1. silicon (001) (clean, 2x1 reconstruction), band of the symmetric Ge-Si stretch of SiH2 bonded to two Ge (one mode per cell) at the reacting site after the step SiH2(g) → SiH2* (at neighbouring atoms of two dimers in one row (bare Ge and bare Ge)), 2.4 nm² supercell: DFT-PBEsol (remark: the product may have lower forms) average length of the bonds undergoing the stretching vibration 2.450 Å